First-principles data

## InGaZnO4 in a low-density amorphous state at 5.24 g/cm³, In atom (bonded to 5 O; 2.60 Å from the defect) at interstitial H (charge -1; as a hydroxyl; nearest metals Ga at 2.5 Å, In at 2.6 Å, In at 2.9 Å, Ga at 2.9 Å and In at 3.0 Å)
LAK on r2SCAN geometries results
remark: such values missed their lab check, which had only other elements; a learned potential made the glass; metals trap two of the electrons, and in HSE06 such forms are almost never as stable as charge +1; includes a lasting rearrangement of the glass
C_Q(¹¹⁵In): -200 MHz

## amorphous oxide of In and Ga in the atomic ratio 2:1, In atom (bonded to 6 O; 3.63 Å from the defect) at interstitial H (charge -1; as H on metal; nearest metals In at 1.9 Å, In at 1.9 Å, In at 2.8 Å, In at 3.0 Å and In at 3.3 Å)
LAK on r2SCAN geometries results
remark: such values missed their lab check, which had only other elements; a learned potential made the glass; usually not the lowest form at this charge; includes a lasting rearrangement of the glass
C_Q(¹¹⁵In): -162 MHz

## amorphous mixed oxide of indium, gallium and zinc in the atomic proportions 4:2:3, In atom (bonded to 6 O at 2.13 to 2.35 Å), defect-free, quenched sample 5
r2SCAN results
remark: such values missed their lab check, which had only other elements; a learned potential made the glass
C_Q(¹¹⁵In): -145 MHz
asymmetry η_Q of the quadrupole coupling tensor: 0.74

## amorphous mixed oxide of indium, gallium and zinc in the atomic proportions 1:1:2, In atom (bonded to 6 O; 3.15 Å from the defect) at an O vacancy holding one H (charge -1; as H on metal; the missing O was bonded to 1 In, 1 Ga and 2 Zn; nearest metals In at 1.7 Å, In at 2.1 Å, Zn at 2.2 Å, Ga at 2.7 Å and Zn at 3.2 Å)
r2SCAN results
remark: such values missed their lab check, which had only other elements; a learned potential made the glass; metals trap two of the electrons, and in HSE06 such forms are almost never as stable as charge +1; includes a lasting rearrangement of the glass
C_Q(¹¹⁵In): -268 MHz
asymmetry η_Q of the quadrupole coupling tensor: 0.75

## amorphous In-Ga-Zn oxide (In:Ga:Zn = 4:1:1), In atom (bonded to 6 O; 3.61 Å from the defect) at an O vacancy holding two H (charge +2; as one H on metal and a hydroxyl; the missing O was bonded to 4 In; nearest metals In at 2.1 Å, In at 2.2 Å, In at 2.3 Å, In at 2.7 Å and In at 3.6 Å)
r2SCAN results
remark: such values missed their lab check, which had only other elements; a learned potential made the glass; includes a lasting rearrangement of the glass
C_Q(¹¹⁵In): 180 MHz
asymmetry η_Q of the quadrupole coupling tensor: 0.52

## amorphous In-Ga-Zn oxide (In:Ga:Zn = 5:1:3), In atom (bonded to 5 O; to 6 O without the defect; 3.45 Å from the defect) at interstitial H (charge +1; as a hydroxyl; nearest metals Zn at 2.3 Å, Zn at 2.6 Å, In at 2.6 Å, In at 2.6 Å and Ga at 2.8 Å)
r2SCAN results
remark: such values missed their lab check, which had only other elements; a learned potential made the glass
C_Q(¹¹⁵In): 139 MHz
asymmetry η_Q of the quadrupole coupling tensor: 0.25

## amorphous mixed oxide of indium, gallium and zinc in the atomic proportions 3:1:1, In atom (bonded to 5 O and 1 H; to 6 O without the defect; 1.93 Å from the defect) at an O vacancy holding two H (charge 0; as two H on metals; the missing O was bonded to 2 In and 2 Zn; nearest metals Zn at 1.9 Å, In at 2.2 Å, Zn at 2.5 Å, In at 2.5 Å and Zn at 3.0 Å)
HSE06 on r2SCAN geometries results
remark: such values missed their lab check, which had only other elements; a learned potential made the glass
C_Q(¹¹⁵In): -145 MHz

## amorphous mixed oxide of indium, gallium and zinc in the atomic proportions 10:1:1, In atom (bonded to 5 O; 3.68 Å from the defect) at interstitial H (charge -1; as H on metal; nearest metals In at 1.8 Å, In at 2.0 Å, Ga at 3.2 Å, In at 3.3 Å and Zn at 3.5 Å)
r2SCAN results
remark: such values missed their lab check, which had only other elements; a learned potential made the glass; usually not the lowest form at this charge
C_Q(¹¹⁵In): -163 MHz
asymmetry η_Q of the quadrupole coupling tensor: 0.61

## amorphous In-Ga-Zn oxide (In:Ga:Zn = 1:1:4), In atom (bonded to 5 O at 2.06 to 2.29 Å), defect-free, quenched sample 1
r2SCAN results
remark: such values missed their lab check, which had only other elements; a learned potential made the glass
C_Q(¹¹⁵In): -206 MHz
asymmetry η_Q of the quadrupole coupling tensor: 0.73

## amorphous oxide of In and Zn in the atomic ratio 1:5, In atom (bonded to 5 O; 3.69 Å from the defect) at an O vacancy (charge +2; the missing O was bonded to 4 Zn; nearest metals Zn at 1.7 Å, Zn at 2.1 Å, Zn at 2.9 Å, Zn at 2.9 Å and Zn at 3.0 Å)
HSE06 on r2SCAN geometries results
remark: such values missed their lab check, which had only other elements; a learned potential made the glass
C_Q(¹¹⁵In): 88 MHz

## amorphous mixed oxide of indium, gallium and zinc in the atomic proportions 2:1:1, In atom (bonded to 5 O; 3.34 Å from the defect) at interstitial H (charge -1; as H on metal; nearest metals Ga at 1.6 Å, Zn at 2.4 Å, In at 2.7 Å, In at 3.3 Å and In at 3.3 Å)
r2SCAN results
remark: such values missed their lab check, which had only other elements; a learned potential made the glass; usually not the lowest form at this charge
C_Q(¹¹⁵In): 165 MHz
asymmetry η_Q of the quadrupole coupling tensor: 0.28

## amorphous In-Ga-Zn oxide (In:Ga:Zn = 2:1:2), In atom (bonded to 6 O; to 5 O without the defect; 2.50 Å from the defect) at interstitial H (charge -1; as a hydroxyl; nearest metals Zn at 2.3 Å, In at 2.5 Å, Zn at 2.5 Å, In at 2.6 Å and Ga at 2.7 Å)
LAK on r2SCAN geometries results
remark: such values missed their lab check, which had only other elements; a learned potential made the glass; it may ionize in a larger cell; metals trap two of the electrons, and in HSE06 such forms are almost never as stable as charge +1; includes a lasting rearrangement of the glass; the sign means little, as η is near 1
C_Q(¹¹⁵In): 149 MHz